Simulation summary

According to r²SCAN+rVV10, an M-phase (P21/c) Hf0.5Zr0.5O2 (-111) film with 6 layers of metal ions and vacuum on both sides (Hf and Zr in alternate planes, bare, doped with 2 Gd for Hf and 1 O vacancy per 44 Å² cell, dopants in the outermost cation layer) (remark: not checked against measurements) has a solution energy (taking up bixbyite Gd2O3 and giving off monoclinic HfO2) of -0.427 eV per Gd and a change on doping in the vacuum-level step (face near the dopants minus far face) of -1.16 eV.
At the ωB97X-D3(BJ) level, gaseous Ru(MeCp)(dmpd) (name: (2,4-dimethylpentadienyl)(methylcyclopentadienyl)ruthenium) shows a shortest Ru-C distance (center to ligand) of 2.135 Å, a longest Ru-C distance (center to ligand) of 2.229 Å and a MeCp-Ru-dmpd angle of 174 degrees.
According to PBE0-D3(BJ)//ωB97X-D3(BJ), the gas-phase dissociation TiCp2Cl → TiCpCl + Cp (remark: not checked against measurements) has a bond dissociation energy at 0 K of 3.57 eV.
At the r²SCAN+rVV10//rev-vdW-DF2 level, *CHCHCHCCH → *CHCCH + *C2H2 on the Si-terminated (10-12) facet of TaSi2 (remark: not checked against measurements; the surface itself rearranges) shows a reaction energy (each species adsorbed separately) of -0.37 eV.